DFT results

PBE+D3(BJ) run on MgSn2PbO4 (I4mm, tetragonal) (remark: doubtful: the cell and its end members may not have kept one structure) finished: energy relative to the composition-weighted average of Sn3PbO4 and Mg3PbO4 in their I4mm forms = 7.116 meV atom⁻¹